## TaSn4S7Se3 (P3m1), substitutional indium on the tin site (site 3 of 4), site fraction 1/12
rVV10 results
density of states within about 0.4 eV of the Fermi level: 0.265 states/eV per atom

## Cs2Cd2SPo2(010) surface (C2/m), t_film = 9.4 Å
HSE06 hybrid DFT results
electron affinity: 2.85 eV

## Ti2VFe(110) surface (P4/mmm), t_film = 4.1 Å
r2SCAN meta-GGA results
work function: 4.14 eV

## Au6Cu5 (Immm)
DFT (PBEsol) results
density of states within about 0.4 eV of the Fermi level: 0.282 states/eV per atom

## NiCu3Ag3Zn (Amm2)
DFT-LDA results
remark: doubtful: it includes the strain energy of another functional's geometry
energy of mixing from NiCu6Zn and NiAg6Zn in the P4/mmm structure: 66.73 meV/atom

## BeSiSb2(110) surface (I-42d), t_film = 6.1 Å
LAK results
remark: doubtful: it includes the strain energy of another functional's geometry
surface energy: 0.88 J/m²

## weberite-type calcium pyroantimonate, substitutional tin on the antimony site (site 1 of 2), site fraction 1/8
TASK results
net spin moment of the cell: 1 μB
largest spin moment on one atom: 0.240 μB

## TaNbMo2(110) surface (P4/mmm), t_film = 6.8 Å
HSE06 hybrid DFT results
work function: 4.73 eV

## Sr2TaO4 (I4/mmm), neutral tantalum self-interstitial, calculated in a cell of 35 atoms
r2SCAN meta-GGA results
remark: doubtful: the average over energy may be far from the value at the Fermi level itself, and can even change the other way
density of states within about 0.4 eV of the Fermi level: 0.163 states/eV per atom

## chalcopyrite AgInS2 (I-42d)
PET-MAD-S 1.6 (machine-learned potential) results
formation energy: -0.59 eV per atom

## LaMnGe (P4/nmm), substitutional gallium on the germanium site, site fraction 1/8
DFT (PBEsol) results
remark: doubtful: it relaxed to a cell whose proportions differ from the given one's by over 8%
substitution energy: 0.72 eV

## MnAu14Ge (Amm2), neutral gold self-interstitial, calculated in a cell of 32 atoms
HSE03 results
density of states within about 0.4 eV of the Fermi level: 0.265 states/eV per atom
spin polarisation near the Fermi level: 0.14 %
net spin moment of the cell: 9.059 μB
largest spin moment on one atom: 4.484 μB

## BaIrPdO6 (P312)
r2SCAN meta-GGA results
lattice constant a: 5.228 Å
lattice constant c: 5.767 Å

## Y4Ga3Al (Pmm2), neutral aluminum self-interstitial, calculated in a cell of 32 atoms
r2SCAN meta-GGA results
remark: doubtful: a label or description may not fit the structure that was computed
density of states within about 0.4 eV of the Fermi level: 0.671 states/eV per atom

## Lu3TaO7 (C2221)
HSE06 hybrid DFT results
calculated widest gap near the Fermi level: 5.115 eV
calculated gap between filled and empty levels: 5.115 eV

## Re4Al11 (P-1), Ge substituting for Al (site 2 of 6), 9.09% Ge
DFT (PBEsol) results
density of states within about 0.4 eV of the Fermi level: 0.138 states/eV per atom

## MgHg4SeTe4(100) surface (Imm2), t_film = 6.8 Å
HSE06 hybrid DFT results
calculated smallest direct gap: 1.440 eV

## Ca2Pd2Bi (C2/c), (010) surface, 11.3 Å film
MACE-MPA-0 (machine-learned potential) results
surface energy: 0.64 J/m²

## Sc2AuAl3(10-10) surface (P63/mmc), t_film = 13.9 Å
r²SCAN+SOC results
remark: doubtful: it includes the strain energy of another functional's geometry
surface energy: 1.38 J/m²

## magnesium orthovanadate (Cmce), substitutional titanium on the magnesium site (site 2 of 2), site fraction 1/6
LDA+U results
remark: doubtful
calculated widest gap near the Fermi level: 1.778 eV
experiment: undoped Mg3V2O8 (Cmce): optical gap = 3.85 eV (fundamental absorption boundary, optical absorption)

## RhPd8(100) surface (I4/mmm), t_film = 8.2 Å
WC results
density of states within about 0.2 eV of the Fermi level: 2.422 states/eV per atom

## Ni10SnSiSe4 (Cmmm)
r²SCAN+rVV10 results
density of states within about 0.4 eV of the Fermi level: 0.575 states/eV per atom
energy of mixing from Ni5SnSe2 and Ni5SiSe2 in the I4/mmm structure: 17.07 meV/atom

## W2Mo3Se10, nanosheet
HSE06 hybrid DFT results
calculated widest gap near the Fermi level: 1.986 eV
calculated gap between filled and empty levels: 1.986 eV

## Mo2Se3Te (Pm), In substituting for Mo (next to 2 Mo, 5 Se and 1 Te), 1 in 8
r2SCAN meta-GGA results
remark: doubtful: it includes the strain energy of another functional's geometry
substitution energy: 1.82 eV